DFT results

A 2D slab of HfZrPtSe6 in #8 (1 layer thick) was studied in HSE12+SOC, where its calculated band gap Eg equals 1.42 eV.